Simulation summary

the reaction BNB* → BN* + B* on Ru(10-15)
functional: RPBE//rev-vdW-DF2
remark: not checked against measurements
ΔrE for separately adsorbed species: -0.25 eV

aqueous [Ni(NO3)(OH)(H2O)4], octahedral, triplet, ligand bound by 1 O; ligand, in any protonation state: nitrate
functional: ωB97M-V/SMD//B3LYP-D4 with no outer waters
IAO charge on Ni: 1.38 e
IAO charge on the NO3 ligand: -0.85 e
mean IAO partial charge on the H₂O ligands: 0.07 e
OH ligand charge (IAO): -0.80 e
charge of the most positive hydrogen atom in the intrinsic atomic orbital basis: 0.430 e
atomic spin population of nickel: 1.77

amorphous In-Ga-Zn-O (In:Ga:Zn = 3:1:1), In atom (bonded to 5 O; 3.64 Å from the defect) at interstitial H (charge -1; as a hydroxyl; nearest metals In at 2.7 Å, In at 2.7 Å, In at 3.0 Å, In at 3.3 Å and In at 3.5 Å)
functional: DFT-r2SCAN
remark: such values missed their lab check, which had only other elements; a learned potential made the glass; it may ionize in a larger cell; metals trap two of the electrons, and in HSE06 such forms are almost never as stable as charge +1
¹¹⁵In quadrupole coupling C_Q (eQV_zz/h): 261 MHz
asymmetry parameter of the nuclear quadrupole interaction: 0.54

Ge(100)-(2×1), with one H on each dimer atom, band of the rock of CH2 bonded to C and N (mixed with the rock of CH3 bonded to C; rock of CH3 bonded to N; the higher in wavenumber of 2 such; 2 modes per cell) at the reacting site after the step Ge-H* + Hf(NEtMe)4 → Ge-Hf(NEtMe)3* + HNEtMe, 1.3 nm² cell
functional: DFT-PBEsol
remark: the product may have lower forms
intensity-weighted band center in the harmonic approximation: 1104 cm-1

W in Im-3m, P randomly substituted for W, concentration of 6.0 per 100 host sites
functional: LDA on PBEsol geometries
density of states at the Fermi level: 0.48 states/(eV atom)

gallium zinc oxide (amorphous, 1 Ga per 1 Zn), O atom (bonded to 2 Ga and 1 Zn; to 2 Ga and 2 Zn without the defect; 2.82 Å from the defect) at an O vacancy (charge 0; the missing O was bonded to 1 Ga and 3 Zn; nearest metals Zn at 1.5 Å, Ga at 1.7 Å, Zn at 1.8 Å, Zn at 2.5 Å and Ga at 3.3 Å)
functional: DFT-r2SCAN
remark: not checked against measurements; a learned potential made the glass; with the core hole its sign may differ
initial-state ΔBE(O 1s) vs. the O mean in the defect-free film: 0.01 eV
ΔEB(O 1s, initial state) with respect to the same site in the defect-free cell: -0.13 eV

O-vacancy center near the interface of a nitrided SiO2 gate dielectric on polar-oriented 4H-SiC, 5.4 Å into the amorphous SiO2 from interface 2, the C face, (000-1), of 4H-SiC against nitrided SiO2, at a site bonded to 2 Si, Fermi level at the VBM of 4H-SiC, against O2 molecules
functional: HISS
remark: one site in one model; a lower state of another sort isn't counted; not checked against measurements
formation energy of the defect with charge q = +1: 5.34 eV

wurtzite-type GaN with scandium substituted on 25% of the cation sites, fully relaxed Ga36Sc12N48 supercell, one special quasi-random structure
functional: HSE06 on r2SCAN+rVV10 geometries
remark: this method missed its lab check
calculated VBM–CBM gap (counting any defect levels): 3.7 eV

clean (110)-oriented NiAl surface, O atom (bonded to C and Si, and to Al of the surface) of intact adsorbed SiMe3(OMe), areal coverage of 1.08 per square nanometer
functional: RPBE ΔSCF on r2SCAN+rVV10 geometries
remark: its lab check passed, but had no case like this; the hole is probably overscreened in this small cell
binding energy Eb of the oxygen 1s level with respect to the Fermi energy after calibration to one experimental line: 533.07 eV

β-Si3N4, Fe_i center, charge 0, spin 1, about S6 symmetry, nucleus: Si with 4 N at 1.73 to 1.74 Å, 5.76 Å from the atom with the most spin, mean of 6 alike
functional: PBEsol on HSE06 geometries
remark: the isotropic part lacks core polarization
isotropic hyperfine constant a(²⁹Si): 0.65 MHz
²⁹Si anisotropic hyperfine parameter b (with A∥ = a + 2b): -0.09 MHz

bare Mo(110), MoO2Cl2 adsorbed on a full inhibitor layer of butanal (bound by butanal → C4H7O* + ½ H2; 5.9 per nm²), 1.54 nm² cell
functional: transition-state theory on r2SCAN+rVV10
remark: not checked against measurements; it binds more strongly between the inhibitors; the adsorbed precursor is ionized, so this holds only at about one per cell; with estimated vibrations
activation energy of non-dissociative desorption at 400 °C (Arrhenius): 0.59 eV
lg(A/s⁻¹) for desorption of the undissociated molecule, T = 400 °C: 16.4
log10 of the molecular desorption rate constant in s⁻¹ at 250 °C: 10.7
log10 of the molecular desorption rate constant in s⁻¹ at 400 °C: 12.0
log10 of the molecular desorption rate constant in s⁻¹ at 550 °C: 12.8

MoO2Cl2 adsorbed at the bare (110) facet of InP, adsorbed as the whole molecule, 0.68 per square nanometre
functional: RPBE-D3//r2SCAN+rVV10
remark: the same calculation in r2SCAN+rVV10 missed its lab check
adsorption energy, defined as E(adsorbate/surface) − E(surface) − E(free adsorbate): -1.37 eV

vitreous HfO2, one Kr atom, most favorable site in one cell, center to nearest glass atom 0.72 Å before insertion, shortest contact after insertion 2.62 Å for Kr–O
functional: rev-vdW-DF2 on r2SCAN+rVV10 geometries
remark: not checked against measurements; a learned potential made the glass; bonds of the glass change
binding energy of the dissolved species in the host (free gas as zero, negative if bound): 2.23 eV

reaction TeCl(NH2)(g) → TeCl(g) + NH2(g)
functional: ωB97M-V//ωB97X-D3(BJ)
remark: not checked against measurements
dissociation energy at 0 K: 2.33 eV

ferroelectric LiTaO3, In_Li center, chemical potentials referenced to the elemental phases
functional: rev-vdW-DF2 with HSE06 band edges
remark: not checked against measurements
formation energy (EF = Eg/2): 1.42 eV
equilibrium charge state for a mid-gap Fermi level: 2 e

isolated neutral As–Kr atom pair, lowest state found, a positive value means Kr is the positive end of the dipole
functional: scalar-relativistic r2SCAN
electric dipole moment at an internuclear distance of 2.2 Å: 3.09 D
electric dipole moment at an internuclear distance of 2.4 Å: 2.66 D
electric dipole moment at an internuclear distance of 2.6 Å: 1.48 D
electric dipole moment at an internuclear distance of 2.8 Å: 1.05 D
electric dipole moment at an internuclear distance of 3 Å: 0.72 D
electric dipole moment at an internuclear distance of 3.25 Å: 0.42 D

homogeneous gas-phase protolytic reaction between CuI and CH3OH producing Cu(CH3O) and HI
functional: ωB97X-D3(BJ)
r(Cu–O) for the bond formed in the first product: 1.79 Å
Mayer bond order of the new Cu-O bond in the first product: 0.86
Hirshfeld partial charge on the Cu atom of the first product: 0.42 e
length of the new hydrogen–iodine bond in the second reaction product: 1.61 Å
H–I Mayer bond order in the second product (new bond): 0.99

H3PO4-mediated Si–N bond scission in the SiCN model cluster Si(OH)3-NHSi(CH3)3 in water, 1 M etchant, 3 more waters treated explicitly, associative channel
functional: LC-ωPBE-D3(BJ)/SMD//B3LYP-D4
remark: this method missed its lab check
G_rel of the reactant complex (RC) at 25 °C, with the infinitely separated reactants set to zero: 0.9 kJ/mol
ΔG‡(TS1) vs. separated reactants (Si–O formation, 25 °C): 13.7 kJ/mol
Gibbs energy of the addition intermediate at 25 °C measured from the isolated reactants: -4.4 kJ/mol
ΔG_TS2 (Si-N breaking + H transfer, T = 25 °C, relative to the free reactants): 19.9 kJ/mol
G(product complex) − G(separated reactants) at 25 °C: -64.4 kJ/mol

2H-AlN, O_N–V_Al pair, charge 0, spin 1, about Cs symmetry, nucleus: N with 3 Al at 1.82 to 1.83 Å, 3.36 Å from the atom with the most spin
functional: PBEsol on HSE06 geometries
¹⁴N isotropic hyperfine coupling constant: 9.35 MHz
¹⁴N anisotropic hyperfine constant b (A∥ = a + 2b): 7.98 MHz
¹⁴N nuclear quadrupole coupling constant: 2.27 MHz
Voronoi spin population of the atom: 0.356 electrons

MgO in Fm-3m, Cl_i center, in the lowest-lying minimum on its diffusion path
functional: DFT-PBEsol
remark: not checked against measurements
lowest of the three principal elastic dipole components, charge +1, Fermi level pinned to the VBM (positive = lattice dilation): 22.3 eV
intermediate principal value of the force dipole tensor (elastic dipole, positive for dilation of the crystal) in the +1 charge state, EF at the valence band top: 24.4 eV
highest principal component of the elastic dipole tensor, P_max (charge state +1, Fermi level at the valence band maximum, positive for expansion of the host): 34.6 eV

LaPd2In in P63/mmc, structure optimized with r2SCAN
functional: HSE06 + Boltzmann transport with a constant mean free path
remark: the same calculation in r2SCAN missed its lab check
low-field ordinary Hall constant at 295 K for a field applied along the a direction (positive if hole-like): -2.70 ×10⁻¹⁰ m³/C
ordinary Hall resistivity per unit field ρH/B at 295 K for weak B along c (negative for electron-like conduction): -1.57 ×10⁻¹⁰ m³/C
ordinary Hall effect (OHE) coefficient averaged over orientations at 295 K (weak field, negative for electrons): -2.33 ×10⁻¹⁰ m³/C

rutile SnO2, Na_Sn center, net charge -3 per defect, number density 1 x 10^20/cm^3, scattering by free charge carriers excluded
functional: HSE06 (partly with r2SCAN force constants) + T-matrix and Boltzmann transport
remark: the same calculation in r2SCAN missed its lab check on dopants that give free carriers; the defect's scattering is probably a little low; the change in the bonds probably reaches beyond the atoms calculated
avg. phonon-defect relaxation rate 1/τ_def (f = 1.5 THz): 1.7 ns⁻¹
avg. phonon-defect relaxation rate 1/τ_def (f = 2 THz): 5.4 ns⁻¹
avg. phonon-defect relaxation rate 1/τ_def (f = 3 THz): 53 ns⁻¹
avg. phonon-defect relaxation rate 1/τ_def (f = 4 THz): 88 ns⁻¹
avg. phonon-defect relaxation rate 1/τ_def (f = 6 THz): 170 ns⁻¹
avg. phonon-defect relaxation rate 1/τ_def (f = 8 THz): 110 ns⁻¹

an isolated pair of neutral Na and La atoms, lowest electronic state found, spin-unrestricted
functional: scalar-relativistic r2SCAN
⟨S²⟩ at 0.5 Å: 2.03
⟨S²⟩ at 0.6 Å: 2.01
⟨S²⟩ at 0.7 Å: 2.02
⟨S²⟩ at 0.8 Å: 6.01
⟨S²⟩ at 0.9 Å: 6.01
⟨S²⟩ at 1 Å: 6.01

non-crystalline Al2O3 with 7.2 surface OH groups per square nanometer, reaction Ru(tmm)(CO)3 → Ru(tmm)(CO)2* + CO (Ru(tmm)(CO)3 = tricarbonyl(trimethylenemethane)ruthenium) at a full inhibitor layer of acetylacetone (enol) (bound by Hacac + OH* → C5H7O2* + H2O; 3.6 per nm²), less one molecule per cell,, 1.11 nm² slab cell, gas phase at 10 Pa
functional: transition-state theory on optB88-vdW//r2SCAN+rVV10
remark: not checked against measurements; an unconfirmed saddle; one patch of a glass that a learned potential made; the slab has a lower form; with estimated vibrations
lg(r_net / s⁻¹) per site, competing pathways excluded, T = 150 °C: -18.5
lg(r_net / s⁻¹) per site, competing pathways excluded, T = 250 °C: -15.0
lg(r_net / s⁻¹) per site, competing pathways excluded, T = 350 °C: -12.6